Formula; Case; Method; Remark; D(0 K) [eV]
the gas-phase dissociation MoMeCl3⁻ → MoMeCl2 + Cl⁻; -; ωB97M-V//ωB97X-D3(BJ); not checked against measurements; 2.54
dissociation of C2F5Br⁺ into CF2Br and CF3⁺ in the gas phase; parent molecule: bromopentafluoroethane; ωB97M-V//ωB97X-D3(BJ); not checked against measurements; 1.68